| Formula | Symmetry | Theory | Electronic DOS at the Fermi energy [per eV per atom] |
|---|---|---|---|
| Pd6Au2In | C2/m | DFT-r2SCAN | 0.61 |
| VFe2Ni | P4/mmm | DFT-r2SCAN | 0.51 |
| ZrIr4Zn2Sn | P4/mmm | DFT-r2SCAN | 0.25 |
| Ca3OsN3 | P63/m | DFT-r2SCAN | 0.26 |
| Y4NiRu2 | R-3m | DFT-r2SCAN | 0.47 |
| BaSr2LaRh | P4/mmm | DFT-r2SCAN | 0.82 |
| L12 TiIr3 | - | DFT-r2SCAN | 0.67 |
| YZnGe | P63/mmc | DFT-r2SCAN | 0.18 |
| Mg2NbPd8 | C2/m | DFT-r2SCAN | 0.56 |
| BiCoRuO6 | P312 | r2SCAN+U | 0.22 |
| MnNi3 | Pmmn | DFT-r2SCAN | 0.74 |
| Zn2Ga2Al3 | C2/m | DFT-r2SCAN | 0.34 |
| HgIn2Bi | Fm-3m | r2SCAN+rVV10 | 0.30 |
| MnFeCoGa | Pmmm | DFT-r2SCAN | 0.49 |
| NbW5Mo6 | Immm | DFT-r2SCAN | 0.44 |
| YMo2Fe5Co5 | P-1 | DFT-r2SCAN | 0.82 |
| LaSc5Ru4 | P4/mmm | DFT-r2SCAN | 0.73 |
| CrRuZn | I4mm | DFT-r2SCAN | 0.33 |
| Cu5Ge2Se7 | C2 | DFT-r2SCAN | 0.36 |
| CrPd5Au6 | Immm | DFT-r2SCAN | 0.46 |
| AgIn5O8 | F-43m | DFT-r2SCAN | 0.14 |
| CrHf2S4 | C2/m | DFT-r2SCAN | 0.30 |
| LaNiCuSi2 | I-4m2 | DFT-r2SCAN | 0.42 |
| CsMnP2S7 | C2 | r2SCAN+rVV10 | 0.10 |